Simulation summary

Ca3 Pt3 Si1 (C2/m) | DFT-r2SCAN | E_form -1.0 eV atom⁻¹
Ge1 K1 Te3 Tl1 (P-1) | r2SCAN+rVV10 | E_form -0.5 eV atom⁻¹
C14H18Cl3NO2S (P21) | r2SCAN+rVV10 | E_form -0.2 eV atom⁻¹
Cs2 Ge1 Hg1 Te4 (I-42m) | r2SCAN+rVV10 | E_form -0.7 eV atom⁻¹
Bi2 Ca6 Pt1 (P-62m) | r2SCAN+rVV10 | E_form -0.8 eV atom⁻¹
Zr4Ti3 (P63/m) | DFT-r2SCAN | E_form 0.0 eV atom⁻¹
Co1 Cr2 Pt8 (C2/m) | DFT-r2SCAN | E_form -0.2 eV atom⁻¹
Bi4 La2 Sc1 Y1 (P2/m) | r2SCAN+rVV10 | E_form -1.1 eV atom⁻¹